First-principles data

CrO6PtSb in P42nm, No. 102 / r2SCAN+U with independent particles and r2SCAN+U's gap, where absorption reaches 1 per μm (remark: 0.56 eV above the gap) / E(α = 1 μm⁻¹): 2.09 eV